{"compound": "bare TiO₂(101) (anatase)", "system": "reaction ZnEt* → Zn* + Et* (further dissociation; following ZnEt2 → ZnEt* + Et*; the grafted Zn is bonded to two O of the surface), 1.16 nm² cell", "method": "HSE06-D3(BJ)//r2SCAN+rVV10", "remark": "not checked against measurements", "reaction energy ΔE [eV]": 1.25, "ΔE_rxn, product at the best site found [eV]": 1.20}
{"compound": "CH₃OH(ads) → CH₂OH(ads) + H(ads) on Mo(321) at a F precoverage of 10.8 nm⁻²", "system": "1.11 nm² cell", "method": "r2SCAN+rVV10//rev-vdW-DF2", "remark": "not checked against measurements", "reaction energy for separately adsorbed reactants and products [eV]": 0.59}